Simulation summary

VNbO4(001) slab in No. 13, film thickness 10.0 Å by GGA-PBEsol => surface energy 1.2 J/m2
Mg3PdGa2Al3 in P-62m, (10-10) surface, 17.8 Å film by HSE (remark: doubtful: it includes the strain energy of another functional's geometry) => surface energy 1.0 J/m2
MnC2O6 in No. 148 by r2SCAN+rVV10 (remark: doubtful) => electron effective mass 1.64 m_e
CaAl2O4 (calcium monoaluminate) in No. 11, (010)-oriented surface, film thickness 5.7 Å by HSE => electron affinity 1.2 eV
Tl2HgSe2 in Pbam, (010) surface, 5.7 Å film by GGA-PBEsol => surface energy 0.3 J/m2
Y3RhPd2Sn3(10-10) slab in No. 189, film thickness 13.0 Å by r2SCAN+SOC (remark: doubtful: it includes the strain energy of another functional's geometry) => surface energy 1.4 J/m2
ordered Cd0.2Hg0.8Te in No. 8, indium incorporated on the mercury sublattice (site 2 of 2), sublattice concentration 1/12 by r²SCAN => lattice constant a 8.008 Å, lattice constant b 23.38 Å, lattice constant c 4.653 Å, mean distance from the doped site to its 4 nearest neighbours 2.849 Å, change in volume per atom 1.105 %
Cd3AsCl2Br in No. 6 by r²SCAN => lattice constant a 7.037 Å, lattice constant b 4.490 Å, lattice constant c 7.412 Å
Engel's salt (KMgH9C2O10), neutral oxygen self-interstitial, 46-site supercell by MVS (remark: doubtful: differences from other cells or methods may come from unequal k-meshes, smearings or other settings) => largest spin moment on one atom 1.428 μB
RhCo in No. 12 by MACE-MPA-0 (machine-learned potential) => bulk modulus 220 GPa
Cs4CuAgAs2 in No. 12 by HSE => shear modulus (Hill average) 5.23 GPa, Young's modulus (Hill average) 14.24 GPa, energy of mixing from Cs2AgAs and Cs2CuAs in the Cmcm structure 1.821 meV/atom, Poisson's ratio (Hill average) 0.361, longitudinal speed of sound in a polycrystal 2.232 km/s, transverse speed of sound in a polycrystal 1.041 km/s
SrTeO4 (strontium tellurate) in No. 13, (001)-oriented surface, film thickness 10.6 Å by PBEsol+D3(BJ) => ionization potential 6.1 eV